DFT results

crystal, symmetry, case, method, remark, calculated band-gap energy [eV], experimental value
AlMgO5P, P2_1/c, shear strain of +2.25% between the [010] and [001] directions, hybrid DFT (HSE06), -, 7.0, -
tetragonal AgInS2, -, -3% equibiaxial strain in (110), DFT-PBEsol, -, 0.3, "unstrained AgInS2 (chalcopyrite, I-42d): band gap 1.9 eV (direct, at unspecified low temperature, electroreflectance)"
ordered MoS0.5Se1.5, P3m1, shear strain of +3% between the [1-100] and [11-20] directions, PBE+D3(BJ), -, 0.6, -
FNSrZn, P4/nmm, -, DFT-PBE, -, 1.4, -
CCrNRu, P6_3mc, at 2.5 GPa, DFT (LDA), -, 0.0, -
C2CsLuO6, C2/c, uniaxial strain ε = +2% along [100], DFT (r2SCAN), -, 5.0, -
TlSe-type TlInTe2, I4/mcm, -, rev-vdW-DF2, doubtful: so small a gap may close between the k-points, 0.1, band gap 0.86 eV (indirect)
BiCl6Li2Tl, Fm-3m, -, HSE06@PBE, -, 1.9, -